Calculated properties

formula  space group  case  theory  remark  principal ¹⁷⁷Hf hyperfine value (smallest in size) [MHz]  principal ¹⁷⁷Hf hyperfine value (middle in size) [MHz]  principal ¹⁷⁷Hf hyperfine value (largest in size) [MHz]
monoclinic hafnium dioxide  P21/c  lanthanum incorporated on the hafnium sublattice complexed with tungsten incorporated on the hafnium sublattice, charge -1, spin 1, about C1 symmetry, nucleus: Hf with 7 O at 2.04 to 2.24 Å, 3.49 Å from the atom with the most spin  hybrid DFT (HSE06)  hardly checked against measurements for such a metal; the isotropic part lacks core polarization  4.42  4.85  5.32